| Compound | Case | Method | Remark | Result |
|---|---|---|---|---|
| amorphous HfO2 with 6.7 OH per nm² | reaction HfCl4 → HfCl3* + Cl* at a full inhibitor layer of pivalic acid (bound by tBuCOOH + OH* → C5H9O2* + H2O; 3.3 per nm²), 1.19 nm² cell, gas at 10 Pa | transition-state theory on r²SCAN+rVV10 | not checked against measurements; from a constrained structure, not a true saddle; one patch of a glass that a learned potential made; the top may be a constrained point on the way into the layer; with estimated vibrations | log10 of the prefactor of the reaction from the adsorbed state in s⁻¹ (250 °C) 11.4 |
| bare W(110) | reaction [C7H5O2]* + MoCl5 → Cl* + [C7H5O2]MoCl4* at a full inhibitor layer of benzoic acid (bound by PhCOOH → C7H5O2* + ½ H2; 2.0 per nm²), 1.48 nm² cell | optB88-vdW//r²SCAN+rVV10 | not checked against measurements | reaction energy (from the separated reactants to the adsorbed products) -1.64 eV |
| clean Cu(111) | TiI4 adsorbed on a full inhibitor layer of aniline (bound by aniline → C6H6N* + ½ H2; 5.4 per nm²), less one molecule per cell,, 1.48 nm² cell | r²SCAN+rVV10 | not checked against measurements | molecular adsorption energy (negative if bound) -0.47 eV |
| clean Ru(0001) | reaction C8H20NSi* → CH2* + C7H18NSi* at a full inhibitor layer of butyl(dimethylamino)dimethylsilane (bound by SiMe2(nBu)(NMe2) → SiC8H20N* + ½ H2; 1.9 per nm²), 1.57 nm² cell | RPBE//r²SCAN+rVV10 | r2SCAN+rVV10 missed its lab check on layers' densities and losses | activation barrier 0.55 eV |
| TiN(111), with a full layer of O in the places of the next N, and H on one O in three, carrying the product of Ru(chd)(CO)3 → Ru(chd)(CO)2* + CO | reaction Ru(chd)(CO)2* + H2 → Ru(chd)(CO)2(H2) (which leaves the surface), 0.93 nm² cell, gas at 10 Pa | transition-state theory on r²SCAN+rVV10 | not checked against measurements | log10 of the net rate per site in s⁻¹, ignoring competing reactions (150 °C) -2.4; log10 of the net rate per site in s⁻¹, ignoring competing reactions (250 °C) -1.2; log10 of the net rate per site in s⁻¹, ignoring competing reactions (350 °C) -0.4; log10 of the net rate per site in s⁻¹, ignoring competing reactions (450 °C) 0.2 |
| amorphous WO3 with 4.1 OH/nm² (model of the native oxide on W) | MoO2Cl2 adsorbed on a full inhibitor layer of 3-hexyne (bound by hexyne + H* → C6H11*; 2.7 per nm²), 1.46 nm² cell | rev-vdW-DF2//r²SCAN+rVV10 | not checked against measurements; one patch of a glass that a learned potential made | molecular adsorption energy (negative if bound) -0.44 eV |
| methylated amorphous SiO2 (a model of SiOCH), with 2.8 Si-CH3 and 1.4 OH per nm², carrying the product of O-H* + CoCp2 → O-Co(C5H5)* + CpH | reaction Co(C5H5)* + H2 → CoH* + CpH, 1.45 nm² cell, gas at 10 Pa | transition-state theory on ωB97M-V//r²SCAN+rVV10 | not checked against measurements; a spin crossing wasn't calculated; one patch of a glass that a learned potential made; the precursor's own reaction is doubtful; the product can fall back, so it assumes a further step that takes 1 s; the slab may have a lower form | log10 of the net rate per site in s⁻¹, ignoring competing reactions (150 °C) -16.0; log10 of the net rate per site in s⁻¹, ignoring competing reactions (250 °C) -11.6; log10 of the net rate per site in s⁻¹, ignoring competing reactions (350 °C) -9.1; log10 of the net rate per site in s⁻¹, ignoring competing reactions (450 °C) -7.6 |